Al5 Cu2 Ni2 Pt1 in P3m1, point defect Al_Cu⁰ (next to 7 Al, 3 Cu and 1 Pt), 30 atoms/cell / DFT-LDA / average displacement of first-nearest-neighbor atoms away from the defect site: 0.061 Å / largest host-atom relaxation distance: 0.189 Å
AlN, (110) film, about 9 Å thick, with In for the outermost Al / r²SCAN / electron work function: 3.45 eV
Mn1 S1 in R-3m, point defect H_i⁰, 28 atoms/cell / DFT-LDA / total spin magnetic moment of the cell: 1 Bohr magnetons / maximum local spin moment: 3.978 Bohr magnetons
Hf1 Si1 Te4 in Cmc21, (1 1 0)-oriented surface, 7.6-Å-thick slab / HSE / E_vac − E_CBM: 4.18 eV
N3 Ta2 W1 in P-62m / GGA-PBEsol / cell volume per atom: 11.1 Å³ per atom
Ca1 O6 Pb1 Ti2 in P4mm, point defect Pb_Ti⁰ (site 1 of 2), 40-atom simulation cell, with respect to the elemental phases / DFT-LDA / E_f: 8.58 eV
HfZrTiN3 in Imm2 / r2SCAN+SOC / DOS within ~0.2 eV of EF: 0.386 states/eV per atom
ordered Mg0.25Zn0.25Cd0.5O in Amm2 / GGA-PBEsol / E_f: -1.52 eV per atom
Ge1 Ru1 S1 in Pmn21, (1 0 0)-oriented surface, 4.5-Å-thick slab / GGA-PBE / electron work function: 4.48 eV
Cs2 F1 I1 in P4/mbm / GGA-PBE / CBM effective mass: 0.39 m_e
Fe6 Ge1 Si3 Sn2 in P-6m2 / PET-OMat-S (machine-learned potential) / cell volume per atom: 14.5 Å³ per atom
Sr2CaHg3 in P-3m1 / GGA-PBE / DOS within ~0.4 eV of EF: 0.640 states/eV per atom